Simulation summary

formula & case & functional & remark & ¹¹⁵In nuclear quadrupole coupling constant (C_Q) [MHz] \\
\hline
underdense amorphous InGaZnO$_{4}$ of density 4.75 g/cm³ & In atom (bonded to 5 O; 3.63 Å from the defect) at interstitial H (charge -1; as a hydroxyl; nearest metals Zn at 2.5 Å, Zn at 2.5 Å, Zn at 3.2 Å, Ga at 3.6 Å and In at 3.6 Å) & LAK on r2SCAN geometries & such values missed their lab check, which had only other elements; a learned potential made the glass; metals trap two of the electrons, and in HSE06 such forms are almost never as stable as charge +1 & 360 \\